DFT results

Q: What does optPBE-vdW give for C6H5BrN2 (P-1) (P = 1 GPa) (remark: doubtful)?
A: The mean electron effective mass is 5.55 m_e.

Q: What does evGW0@r2SCAN give for CsRbO2 (C2/c) (at the lattice parameters of CsKO2)?
A: The theoretical smallest direct gap is 4.263 eV.

Q: What does WC give for BaZnO2 (P3121) (+1% strain applied along the [0001] axis)?
A: The mean electron effective mass is 0.35 m_e.

Q: What does TPSS give for FeAg3F7 (Cmmm)?
A: The density of states within about 0.4 eV of the Fermi level is 0.452 states/eV per atom, the spin polarisation near the Fermi level is 43.26 % and the largest spin moment on one atom is 4.107 μB.

Q: What does MACE-MPA-0 (machine-learned potential) give for DyCuNiGe2 (I-4m2) (remark: without LO-TO splitting)?
A: The highest zone-center phonon frequency is 228 cm-1.

Task: estimate the LDA result for Fe2Si (P-3m1) (-1% (0001) biaxial strain).
Answer: density of states within about 0.2 eV of the Fermi level 0.651 states/eV per atom, spin polarisation near the Fermi level 37.89 %, largest spin moment on one atom 2.353 μB, magnetocrystalline anisotropy (positive for an easy axis) -0.040 meV/atom, magnetocrystalline anisotropy per volume (positive for an easy axis) -0.638 MJ/m³ and orbital moment of the most magnetic element 0.013 μB

Task: estimate the PET-OMat-S (machine-learned potential) result for Ni2AgCu4 (Imm2).
Answer: formation energy 0.08 eV/atom

Q: What does SCAN give for RhPd8 (I4/mmm) (+2.25% biaxial strain in the (001) plane)?
A: The density of states within about 0.2 eV of the Fermi level is 2.061 states/eV per atom.

Task: estimate the MACE-MPA-0 (machine-learned potential) result for La4Bi3Te (P2/c) (+1% biaxial strain in the (100) plane).
Answer: energy relative to the unstrained cell 1.624 meV/atom and mean in-plane stress, positive in tension 0.710 GPa

Q: What does GGA-PBEsol give for Nb2FeIr (P4/mmm)?
A: The density of states within about 0.2 eV of the Fermi level is 1.151 states/eV per atom, the mean Fermi velocity is 3.996 10⁵ m/s, the spin polarisation near the Fermi level is -24.73 %, the shear modulus (Hill average) is 53.82 GPa, the Young's modulus (Hill average) is 149.9 GPa and the elastic constant C11 is 266.1 GPa.

Q: What does GGA-PBEsol give for TaMnCu6 (P4/mmm) (remark: without LO-TO splitting)?
A: The highest zone-center phonon frequency is 275 cm-1.

Task: estimate the rev-vdW-DF2 result for nitronium nitrate (N2O5) (P63/mmc) (remark: doubtful).
Answer: hole mass (harmonic mean over directions) 3.119 m_e